Within OFR2, HfTiAg2 [P4mm, tetragonal] is found to have a density of states within about 0.2 eV of the Fermi level of 0.570 states/eV per atom and a mean Fermi velocity of 4.153 10⁵ m/s.
Within DFT (PBEsol), Heusler NbCo2Al [Fm-3m] (-0.8% biaxial strain in the (001) plane) (remark: without LO-TO splitting) is found to have a top optical phonon of 331 cm-1.
TiSi4C5 [I-4m2] was studied in DFT (r2SCAN) (remark: without LO-TO splitting), where its top optical phonon equals 900 cm-1.
Within PBEsol0, Ti2Pt2S6TeSe [Cm, monoclinic] is found to have a calculated band gap of 1.28 eV.